crystal  space group  case  method  remark  result
ruthenium aluminide (RuAl)  Pm3̄m, no. 221  N interstitial (Nᵢ), most stable site, N next to 2 Al and 4 Ru, N taken from N2 gas  RPBE on rescaled r²SCAN geometries  not checked against measurements  solution energy (without zero-point energy) 1.01 eV; solution energy (with zero-point energy from r2SCAN) 1.04 eV
B–H bond scission in adsorbed BH to give adatoms on oxygen-precovered Mo(110) (8.0 O atoms/nm²)  -  1.12 nm² cell  harmonic transition-state theory on optB88-vdW//rev-vdW-DF2  the same calculation in rev-vdW-DF2 missed its lab check on clean surfaces' barriers; the barrier may be too high, as the path starts above the reactants' lowest state  log10 of the forward rate constant in s⁻¹ (200 °C) 6.3; log10 of the forward rate constant in s⁻¹ (300 °C) 7.5; log10 of the forward rate constant in s⁻¹ (400 °C) 8.2; log10 of the backward rate constant in s⁻¹ (300 °C, per site at unit coverages) 9.3
TiCl₄ on the fluorinated (111) surface of bixbyite Y₂O₃ carrying 9.3 F atoms per nm²  -  coverage 0.52 per nm², intact  r²SCAN+rVV10  one of several forms of this termination  deformation energy of the surface 1.71 eV; deformation energy of the adsorbate 2.67 eV; interaction energy of the deformed adsorbate and surface -6.87 eV; nonlocal dispersion term of the adsorption energy -0.49 eV; zero-point energy change on adsorption 0.03 eV; highest harmonic wavenumber of the adsorbate 789 cm-1
pristine Ru(0001) compared to a-SiO₂ with a surface OH density of 4.1 per nm²  -  initial uptake of RuO4 after the inhibitor iodoethane (100 Pa; a layer with a one-molecule gap in each cell wherever it stays), precursor at 10 Pa  transition-state theory on rev-vdW-DF2//r²SCAN+rVV10 (no better than guessing on published processes)  this method missed its lab check on sticking probabilities; first steps on ideal surfaces, not a film's selectivity; one patch of a glass that a learned potential made; the limits are for a further step that takes 1 s or no time; the slab has a lower form; this approach missed its lab check on selectivity; uptake on Ru(0001) may be too high  lower limit of log10 of the uptake rate on Ru(0001) over that on SiO2 (150 °C) 12.2; lower limit of log10 of the uptake rate on Ru(0001) over that on SiO2 (250 °C) 10.7; lower limit of log10 of the uptake rate on Ru(0001) over that on SiO2 (350 °C) 9.6; upper limit of log10 of the uptake rate on Ru(0001) over that on SiO2 (150 °C) 24.7; upper limit of log10 of the uptake rate on Ru(0001) over that on SiO2 (250 °C) 23.1; upper limit of log10 of the uptake rate on Ru(0001) over that on SiO2 (350 °C) 21.9
α-cristobalite SiO2(101) with 4.9 single silanols per nm²  -  band of the O-H stretch of OH bonded to Si (the lower in wavenumber of 2 such; one mode per cell) at the reacting site after the step O-H* + SiH2I2 → O-SiH2I* + HI, 1.6 nm² cell  DFT (PBEsol)  the product may have lower forms  mean length of the stretching bonds 0.982 Å
reaction AlI* → Al* + I* on Al-terminated γ-TiAl(110)  -  -  rev-vdW-DF2  this method missed its lab check  activation barrier from the adsorbed reactant 0.77 eV; energy of the transition state relative to the gas-phase reactant -1.70 eV
N₂ adsorbed on the fluorinated m-ZrO₂(1̄11) surface with a surface F density of 18.0 nm⁻²  -  coverage 0.75 per nm², intact  ωB97M-V//r²SCAN+rVV10  not checked against measurements; the surface is metastable, as it has a lower form  adsorption energy (negative if bound) -0.24 eV
C(0001) (graphite)  -  one impact of a neutral 56 eV Ar atom, incident along the normal, aimed at a point 0.1 Å from the middle of the widest gap between the top atoms, on a line that passes 1.32 Å from C at the top and 1.36 Å from C at the top, slab at 0 K  r²SCAN molecular dynamics  the total energy wasn't well conserved; the whole top sheet rose, which only so small a cell allows; one trajectory, not a mean  kinetic energy of the atoms that stay (at the run's end, after 702 fs) 12.47 eV; gain in potential energy (at the run's end, after 702 fs) 18.69 eV; energy carried off by the damping that stands for the surrounding solid (at the run's end, after 702 fs) 19.16 eV
C on B's site beside C on N's site in free-standing monolayer h-BN  -  -  rev-vdW-DF2  not checked against measurements  formation energy when neutral (from graphite, α-B and N2 gas) 4.68 eV
aqueous conversion of [Cu(C5HF6O2)(H2O)2] (distorted tetrahedral, singlet, ligand bound by 2 carbonyl O) to [Cu(C5HF6O2)(H2O)] (T-shaped, singlet, ligand bound by 2 carbonyl O)  -  balanced by liquid water; ligand, in any protonation state: hexafluoroacetylacetonate  ωB97M-V/SMD//B3LYP-D4 with no outer waters  not checked against measurements  standard Gibbs energy change at 25 °C -6.4 kJ/mol
O₃(ads) on O-precovered Ru(0001) with an O areal density of 9.8 × 10^14 cm⁻²  -  1.02 nm² cell  rev-vdW-DF2  this method missed its lab check on clean surfaces; an adsorbed state may be short-lived; it may split as it lands  adsorption energy (negative if bound) -2.65 eV
gas-phase dissociative ionization e⁻ + ZnF(acac) → Zn(acac)⁺ + F + 2 e⁻  -  acac: acetylacetonato  r²SCAN-D4//ωB97X-D3(BJ)  not checked against measurements  thermochemical threshold energy at 0 K 12.17 eV